Simulation summary

rock salt YN, Mg(Y) defect, 1 in 16 by hybrid DFT (HSE06) (remark: doubtful: it includes the strain energy of another functional's geometry) -> substitutional energy 4.28 eV
monoclinic Co₄Fe₄Pd₃PtNi₄ (C2/m) by PET-OMat-S (machine-learned potential) -> E_f -0.01 eV/atom